{"compound": "low-density amorphous structure of InGaZnO4 at 5.24 grams per cubic centimetre", "system": "Ga atom (neighbours O at 1.85, 1.85, 1.86 and 1.93 Å; nearest metal Ga at 3.02 Å; 2.45 Å from the defect) at interstitial H (charge +1; as a hydroxyl; nearest metals Ga at 2.5 Å, Zn at 2.7 Å, In at 2.9 Å, Ga at 3.0 Å and In at 3.0 Å)", "method": "LAK ΔSCF on r2SCAN geometries", "remark": "not checked against measurements; a learned potential made the glass; without the cell's charged background, about 0.2 eV higher per unit of positive charge", "Ga 2p core-level shift (CLS) from the mean Ga binding energy in the pristine film [eV]": 0.62}
{"compound": "gas-phase dissociation Si(O)HMe → Si(O)H + CH3", "method": "ωB97M-V//ωB97X-D3(BJ)", "remark": "not checked against measurements", "bond dissociation energy (BDE) at 0 K [eV]": 3.63}
{"compound": "bare Cu(111)", "system": "N atom (bonded to 2 C and Si, and to Cu of the surface) of intact adsorbed SiMe3(NMe2), coverage 1.14 per nm²", "method": "RPBE ΔSCF on r2SCAN+rVV10 geometries", "remark": "its lab check passed, but had no case like this; the hole is probably overscreened in this small cell", "Fermi-referenced N 1s XPS binding energy calibrated to a single measured peak [eV]": 399.03}
{"compound": "gas-phase dissociative electron attachment e⁻ + 1-C4F8 → CF3CFCFCF2 + F⁻", "system": "parent molecule: octafluoro-1-butene", "method": "B2GP-PLYP-D3(BJ)//ωB97X-D3(BJ)", "remark": "not checked against measurements", "thermochemical threshold at 0 K [eV]": 1.11}
{"compound": "m-HfO2", "system": "La_Hf, charge +2, spin 3/2, about C1 symmetry, nucleus: O with 3 Hf at 2.09 to 2.24 Å and 1 O at 2.31 Å, 5.25 Å from the atom with the most spin", "method": "HSE06 hybrid DFT", "remark": "a lower, rearranged state exists", "¹⁷O HFC principal value A_ii (lowest in magnitude) [MHz]": 3.83, "¹⁷O principal hyperfine coupling constant (middle by magnitude) [MHz]": 4.30, "¹⁷O HFC principal value A_ii (greatest in magnitude) [MHz]": -62.1, "A_iso^core(¹⁷O) [MHz]": 18.9}
{"compound": "slab model of the orthorhombic Pca21 Hf0.5Zr0.5O2 (100) surface (free-standing, 6 cation layers)", "system": "polarization along the c axis, alternating Hf/Zr layers, coverage of 1 H2O per 26 Å² on each surface", "method": "r2SCAN+rVV10", "remark": "not checked against measurements", "effective coordination number in cation layer 1, counted from the positively polarized surface": 6.2, "effective coordination number in cation layer 2, counted from the positively polarized surface": 6.6, "effective coordination number in cation layer 3, counted from the positively polarized surface": 6.7, "effective coordination number in cation layer 4, counted from the positively polarized surface": 6.7, "effective coordination number in cation layer 5, counted from the positively polarized surface": 6.6, "effective coordination number in cation layer 6, counted from the positively polarized surface": 6.1}
{"compound": "pristine Ru(0001)", "system": "reaction HfI4 → HfI3* + I* at a full inhibitor layer of butanal (bound by butanal → C4H7O* + ½ H2; 3.8 per nm²), supercell area 1.57 nm², p_gas = 10 Pa", "method": "transition-state theory on r2SCAN+rVV10", "remark": "not checked against measurements; from a constrained structure, not a true saddle; the inhibitors move aside, over an unknown barrier; the rate leaves out the wait in a deeper state, so may be far too fast; the top may be a constrained point on the way into the layer; with estimated vibrations", "log10 of the net turnover frequency in s⁻¹ at 150 °C, neglecting competing reactions": 0.2, "log10 of the net turnover frequency in s⁻¹ at 250 °C, neglecting competing reactions": -0.2, "log10 of the net turnover frequency in s⁻¹ at 350 °C, neglecting competing reactions": -0.5}
{"compound": "Mg-Ti co-doped wurtzite GaN with 8.33% Mg and 8.33% Ti on the cation sites", "system": "single-domain (0001) epitaxial film, -2% biaxial strain, alloy modeled by one Ga40Mg4Ti4N48 SQS", "method": "r2SCAN+rVV10", "remark": "not checked against measurements", "e33 [C/m²]": 0.67, "e31 [C/m²]": -0.61, "e15 [C/m²]": -0.38, "e31,f [C/m²]": -0.81}